Computed values

We ran rev-vdW-DF2 on CH3Cl* on Mo(111) and found that its ΔE_ZPE,ads is 0.02 eV, its net adsorbate charge (Bader partitioning of the electron density) is -0.03 e, its ΔΦ upon adsorption (1 adsorbate per 1.2 nm²) is -0.52 eV and its highest harmonic vibrational frequency of the adsorbate is 3088 cm-1. We ran rev-vdW-DF2 on BH2N(CH3)2* on W(110) and found that its ΔE_ZPE,ads is 0 eV, its net adsorbate charge (Bader partitioning of the electron density) is -0.65 e, its ΔΦ upon adsorption (1 adsorbate per 1.14 nm²) is -0.79 eV and its highest harmonic vibrational frequency of the adsorbate is 3008 cm-1. When atomic Cl adsorbed on Sc/Si-terminated ScSi(010) (axes c < a < b) is calculated with rev-vdW-DF2 (remark: the program warned about an electronic state), the ΔE_ZPE,ads is 0.02 eV, the net adsorbate charge (Bader partitioning of the electron density) is -0.77 e, the ΔΦ upon adsorption (1 adsorbate per 1.16 nm²) is 0.47 eV and the highest harmonic vibrational frequency of the adsorbate is 205 cm-1. When CH3CH2CH2CH3 adsorbed on Si-terminated CoSi2(111) is calculated with rev-vdW-DF2, the ΔE_ZPE,ads is 0.01 eV, the net adsorbate charge (Bader partitioning of the electron density) is -0.05 e, the ΔΦ upon adsorption (1 adsorbate per 1.12 nm²) is -0.11 eV and the highest harmonic vibrational frequency of the adsorbate is 3001 cm-1.